Computed values

Compound  Symmetry  System  Method  Result
SrMg2Al2  No. 139  -  optB86b-vdW  density of states within about 0.2 eV of the Fermi energy 0.487 states/eV per atom
Ba2PtAu  No. 38  at a pressure of 1.5 GPa  N12  density of states within about 0.2 eV of the Fermi energy 0.542 states/eV per atom; average Fermi velocity 5.262 10⁵ m/s
V2GaC  R-3m  -  r²SCAN  density of states within about 0.2 eV of the Fermi energy 0.603 states/eV per atom; average Fermi velocity 3.287 10⁵ m/s; direction-averaged ω_p 4.100 eV; free-carrier plasma energy in the ab plane 4.027 eV; c-axis unscreened plasma energy 4.241 eV; direction-averaged resistivity scaling figure of merit (ρ_0λ) 11.80 10⁻¹⁶ Ω m²
La3ScO  No. 221  -  PBEsol  density of states within about 0.2 eV of the Fermi energy 0.890 states/eV per atom; Voigt–Reuss–Hill shear modulus 34.35 GPa; Hill Young's modulus E_H 87.08 GPa; second-order elastic constant C11 103.6 GPa; second-order elastic constant C12 41.83 GPa; second-order elastic constant C44 36.90 GPa
WMo2Pt  No. 40  -  PBEsol  density of states within about 0.2 eV of the Fermi energy 0.920 states/eV per atom; Voigt–Reuss–Hill shear modulus 102.2 GPa; Hill Young's modulus E_H 275.4 GPa; Poisson's ratio (Hill) 0.347; aggregate compressional wave velocity V_P 5.313 km s⁻¹; polycrystalline transverse sound velocity 2.570 km s⁻¹
Y3Co2Ga  No. 123  -  LDA  density of states within about 0.2 eV of the Fermi energy 0.678 states/eV per atom; electron spin polarization in an energy window around E_F 2.17 %; largest on-site spin moment 0.554 μ_B
Mg3Sc2Ru  No. 123  -  HSE12+SOC  density of states within about 0.2 eV of the Fermi energy 0.327 states/eV per atom
Ti3Ni2Ga  P4/mmm  -  BEEF-vdW  density of states within about 0.2 eV of the Fermi energy 1.154 states/eV per atom
MgLaZn2Ga  No. 119  -  r²SCAN  density of states within about 0.2 eV of the Fermi energy 0.494 states/eV per atom; direction-averaged ω_p 4.577 eV; free-carrier plasma energy in the ab plane 4.571 eV; c-axis unscreened plasma energy 4.591 eV; direction-averaged resistivity scaling figure of merit (ρ_0λ) 14.72 10⁻¹⁶ Ω m²; product of resistivity and electron mean free path in the ab plane 14.58 10⁻¹⁶ Ω m²
Zr2B  No. 160  -  optB88-vdW  density of states within about 0.2 eV of the Fermi energy 0.826 states/eV per atom
Ga2PSb  No. 160  uniaxial [0001] strain of -2.4%  PBEsol  density of states within about 0.2 eV of the Fermi energy 0.042 states/eV per atom; energy difference ΔE with respect to the unstrained lattice 5.418 meV per atom; uniaxial stress σ (positive in tension) -2.977 GPa
YRh4CuGa2  No. 123  -  PBEsol  density of states within about 0.2 eV of the Fermi energy 0.469 states/eV per atom; Voigt–Reuss–Hill shear modulus 69.34 GPa; Hill Young's modulus E_H 184.7 GPa; second-order elastic constant C11 284.8 GPa; second-order elastic constant C12 117.9 GPa; second-order elastic constant C13 145.8 GPa